Calculated properties

1. AlF2I surface species on an Al3Ta(110) slab with aluminum termination: r2SCAN+rVV10//rev-vdW-DF2 (remark: the same calculation in rev-vdW-DF2 missed its lab check on binding energies) ΔG of adsorption at 200 °C and a pressure of 10 Pa, harmonic adsorbate model -1.41 eV, ΔG of adsorption at 300 °C and a pressure of 10 Pa, harmonic adsorbate model -1.13 eV, ΔG of adsorption at 400 °C and a pressure of 10 Pa, harmonic adsorbate model -0.86 eV
2. CoF2_ads on cobalt (0001): optB88-vdW//rev-vdW-DF2 (remark: the same calculation in rev-vdW-DF2 missed its lab check on binding energies) ΔG of adsorption at 200 °C and a pressure of 10 Pa, harmonic adsorbate model -1.48 eV, ΔG of adsorption at 300 °C and a pressure of 10 Pa, harmonic adsorbate model -1.22 eV, ΔG of adsorption at 400 °C and a pressure of 10 Pa, harmonic adsorbate model -0.97 eV
3. SiH3N(CH3)2 adsorbed on Si-terminated tetragonal MoSi2(112): optB88-vdW//rev-vdW-DF2 (remark: the same calculation in rev-vdW-DF2 missed its lab check on binding energies) ΔG of adsorption at 200 °C and a pressure of 10 Pa, harmonic adsorbate model 0.10 eV, ΔG of adsorption at 300 °C and a pressure of 10 Pa, harmonic adsorbate model 0.37 eV, ΔG of adsorption at 400 °C and a pressure of 10 Pa, harmonic adsorbate model 0.65 eV
4. CH2NH adsorbed on Si-terminated ZrSi2(021) (axes c < a < b): optB88-vdW//rev-vdW-DF2 (remark: the same calculation in rev-vdW-DF2 missed its lab check on binding energies) ΔG of adsorption at 200 °C and a pressure of 10 Pa, harmonic adsorbate model -0.54 eV, ΔG of adsorption at 300 °C and a pressure of 10 Pa, harmonic adsorbate model -0.26 eV, ΔG of adsorption at 400 °C and a pressure of 10 Pa, harmonic adsorbate model 0.01 eV
5. RuO3_ads on ruthenium (0001): r2SCAN+rVV10//rev-vdW-DF2 (remark: the same calculation in rev-vdW-DF2 missed its lab check on binding energies) ΔG of adsorption at 200 °C and a pressure of 10 Pa, harmonic adsorbate model -4.16 eV, ΔG of adsorption at 300 °C and a pressure of 10 Pa, harmonic adsorbate model -3.87 eV, ΔG of adsorption at 400 °C and a pressure of 10 Pa, harmonic adsorbate model -3.59 eV
6. I atom adsorbed on the W(110) surface: optB88-vdW//rev-vdW-DF2 (remark: the same calculation in rev-vdW-DF2 missed its lab check on binding energies) ΔG of adsorption at 200 °C and a pressure of 10 Pa, harmonic adsorbate model -2.55 eV, ΔG of adsorption at 300 °C and a pressure of 10 Pa, harmonic adsorbate model -2.34 eV, ΔG of adsorption at 400 °C and a pressure of 10 Pa, harmonic adsorbate model -2.13 eV
7. O3_ads on rhodium (211): RPBE//rev-vdW-DF2 (remark: the same calculation in rev-vdW-DF2 missed its lab check on binding energies; some starts fell apart, so it may be short-lived) ΔG of adsorption at 200 °C and a pressure of 10 Pa, harmonic adsorbate model -1.23 eV, ΔG of adsorption at 300 °C and a pressure of 10 Pa, harmonic adsorbate model -1.00 eV, ΔG of adsorption at 400 °C and a pressure of 10 Pa, harmonic adsorbate model -0.77 eV
8. C2H4_ads on molybdenum (110): optB88-vdW//rev-vdW-DF2 (remark: the same calculation in rev-vdW-DF2 missed its lab check on binding energies) ΔG of adsorption at 200 °C and a pressure of 10 Pa, harmonic adsorbate model -0.47 eV, ΔG of adsorption at 300 °C and a pressure of 10 Pa, harmonic adsorbate model -0.22 eV, ΔG of adsorption at 400 °C and a pressure of 10 Pa, harmonic adsorbate model 0.04 eV
9. SiH2Cl2 adsorbed on Si-terminated TaSi2(10-12): r2SCAN+rVV10//rev-vdW-DF2 (remark: the same calculation in rev-vdW-DF2 missed its lab check on binding energies; some starts fell apart, so it may be short-lived) ΔG of adsorption at 200 °C and a pressure of 10 Pa, harmonic adsorbate model 0.34 eV, ΔG of adsorption at 300 °C and a pressure of 10 Pa, harmonic adsorbate model 0.60 eV, ΔG of adsorption at 400 °C and a pressure of 10 Pa, harmonic adsorbate model 0.85 eV
10. CH3CHO* on mixed Ru/Si-terminated RuSi(110) (CsCl structure): r2SCAN+rVV10//rev-vdW-DF2 (remark: the same calculation in rev-vdW-DF2 missed its lab check on binding energies) ΔG of adsorption at 200 °C and a pressure of 10 Pa, harmonic adsorbate model 0.56 eV, ΔG of adsorption at 300 °C and a pressure of 10 Pa, harmonic adsorbate model 0.83 eV, ΔG of adsorption at 400 °C and a pressure of 10 Pa, harmonic adsorbate model 1.10 eV
11. (CH3)2NNH2_ads on iridium (111): optB88-vdW//rev-vdW-DF2 (remark: the same calculation in rev-vdW-DF2 missed its lab check on binding energies) ΔG of adsorption at 200 °C and a pressure of 10 Pa, harmonic adsorbate model -0.40 eV, ΔG of adsorption at 300 °C and a pressure of 10 Pa, harmonic adsorbate model -0.11 eV, ΔG of adsorption at 400 °C and a pressure of 10 Pa, harmonic adsorbate model 0.16 eV
12. Al(C2H5)F2 adsorbate on γ-phase TiAl(110) with Al termination: r2SCAN+rVV10//rev-vdW-DF2 (remark: the same calculation in rev-vdW-DF2 missed its lab check on binding energies; the slab's lower magnetic state isn't used) ΔG of adsorption at 200 °C and a pressure of 10 Pa, harmonic adsorbate model -0.88 eV, ΔG of adsorption at 300 °C and a pressure of 10 Pa, harmonic adsorbate model -0.60 eV, ΔG of adsorption at 400 °C and a pressure of 10 Pa, harmonic adsorbate model -0.33 eV
13. H2O adsorbed on Si-terminated PtSi(011) (axes b < a < c): rev-vdW-DF2 (remark: this method missed its lab check on binding energies) ΔG of adsorption at 200 °C and a pressure of 10 Pa, harmonic adsorbate model 0.57 eV, ΔG of adsorption at 300 °C and a pressure of 10 Pa, harmonic adsorbate model 0.79 eV, ΔG of adsorption at 400 °C and a pressure of 10 Pa, harmonic adsorbate model 1.01 eV
14. N2 surface species on a NbSi2(10-12) slab with silicon termination: r2SCAN+rVV10//rev-vdW-DF2 (remark: the same calculation in rev-vdW-DF2 missed its lab check on binding energies) ΔG of adsorption at 200 °C and a pressure of 10 Pa, harmonic adsorbate model 0.65 eV, ΔG of adsorption at 300 °C and a pressure of 10 Pa, harmonic adsorbate model 0.87 eV, ΔG of adsorption at 400 °C and a pressure of 10 Pa, harmonic adsorbate model 1.09 eV
15. CH3NH2 adsorbate on Si-terminated RhSi(011) with the MnP structure (lattice axes b < a < c): optB88-vdW//rev-vdW-DF2 (remark: the same calculation in rev-vdW-DF2 missed its lab check on binding energies) ΔG of adsorption at 200 °C and a pressure of 10 Pa, harmonic adsorbate model -0.18 eV, ΔG of adsorption at 300 °C and a pressure of 10 Pa, harmonic adsorbate model 0.07 eV, ΔG of adsorption at 400 °C and a pressure of 10 Pa, harmonic adsorbate model 0.31 eV
16. SiCl3CH3 surface species on a Mo3Si(110) slab with silicon termination: optB88-vdW//rev-vdW-DF2 (remark: the same calculation in rev-vdW-DF2 missed its lab check on binding energies) ΔG of adsorption at 200 °C and a pressure of 10 Pa, harmonic adsorbate model 0.64 eV, ΔG of adsorption at 300 °C and a pressure of 10 Pa, harmonic adsorbate model 0.87 eV, ΔG of adsorption at 400 °C and a pressure of 10 Pa, harmonic adsorbate model 1.11 eV
17. SiCl2 on Ni-terminated δ-Ni2Si(100), axes b < a < c: r2SCAN+rVV10//rev-vdW-DF2 (remark: the same calculation in rev-vdW-DF2 missed its lab check on binding energies) ΔG of adsorption at 200 °C and a pressure of 10 Pa, harmonic adsorbate model -1.89 eV, ΔG of adsorption at 300 °C and a pressure of 10 Pa, harmonic adsorbate model -1.63 eV, ΔG of adsorption at 400 °C and a pressure of 10 Pa, harmonic adsorbate model -1.37 eV
18. Al(N(CH3)2)2(Me-amd) on Al/Rh-terminated RhAl(110), Me-amd: N,N'-dimethylacetamidinate: r2SCAN+rVV10//rev-vdW-DF2 (remark: the same calculation in rev-vdW-DF2 missed its lab check on binding energies) ΔG of adsorption at 200 °C and a pressure of 10 Pa, harmonic adsorbate model -0.96 eV, ΔG of adsorption at 300 °C and a pressure of 10 Pa, harmonic adsorbate model -0.57 eV, ΔG of adsorption at 400 °C and a pressure of 10 Pa, harmonic adsorbate model -0.18 eV
19. cyclic CH(SiH3)CHCHCHCH adsorbed on Si-terminated NiSi2(111): optB88-vdW//rev-vdW-DF2 (remark: the same calculation in rev-vdW-DF2 missed its lab check on binding energies) ΔG of adsorption at 200 °C and a pressure of 10 Pa, harmonic adsorbate model 0.04 eV, ΔG of adsorption at 300 °C and a pressure of 10 Pa, harmonic adsorbate model 0.33 eV, ΔG of adsorption at 400 °C and a pressure of 10 Pa, harmonic adsorbate model 0.61 eV
20. SiO adsorbed on the Ni/Si-terminated NiSi(111) surface: rev-vdW-DF2 (remark: this method missed its lab check on binding energies) ΔG of adsorption at 200 °C and a pressure of 10 Pa, harmonic adsorbate model -1.83 eV, ΔG of adsorption at 300 °C and a pressure of 10 Pa, harmonic adsorbate model -1.57 eV, ΔG of adsorption at 400 °C and a pressure of 10 Pa, harmonic adsorbate model -1.31 eV
21. CH3NH2 adsorbed on the Al/Ir-terminated IrAl(110) surface: RPBE//rev-vdW-DF2 (remark: the same calculation in rev-vdW-DF2 missed its lab check on binding energies) ΔG of adsorption at 200 °C and a pressure of 10 Pa, harmonic adsorbate model 0.78 eV, ΔG of adsorption at 300 °C and a pressure of 10 Pa, harmonic adsorbate model 1.03 eV, ΔG of adsorption at 400 °C and a pressure of 10 Pa, harmonic adsorbate model 1.28 eV
22. cyclo[CH(CH2CH3)CH2CH2CH2CH2] adsorbed on Si-terminated CoSi2(111): r2SCAN+rVV10//rev-vdW-DF2 (remark: the same calculation in rev-vdW-DF2 missed its lab check on binding energies) ΔG of adsorption at 200 °C and a pressure of 10 Pa, harmonic adsorbate model 0.71 eV, ΔG of adsorption at 300 °C and a pressure of 10 Pa, harmonic adsorbate model 0.96 eV, ΔG of adsorption at 400 °C and a pressure of 10 Pa, harmonic adsorbate model 1.21 eV
23. MoO2Br2 adsorbed on Mo/N-terminated β-Mo2N(001): optB88-vdW//rev-vdW-DF2 (remark: the same calculation in rev-vdW-DF2 missed its lab check on binding energies) ΔG of adsorption at 200 °C and a pressure of 10 Pa, harmonic adsorbate model -4.03 eV, ΔG of adsorption at 300 °C and a pressure of 10 Pa, harmonic adsorbate model -3.73 eV, ΔG of adsorption at 400 °C and a pressure of 10 Pa, harmonic adsorbate model -3.43 eV
24. SiI4 on the Si-terminated C49-TiSi2(021) surface (a < c < b): rev-vdW-DF2 (remark: this method missed its lab check on binding energies; some starts fell apart, so it may be short-lived) ΔG of adsorption at 200 °C and a pressure of 10 Pa, harmonic adsorbate model 0.69 eV, ΔG of adsorption at 300 °C and a pressure of 10 Pa, harmonic adsorbate model 0.95 eV, ΔG of adsorption at 400 °C and a pressure of 10 Pa, harmonic adsorbate model 1.21 eV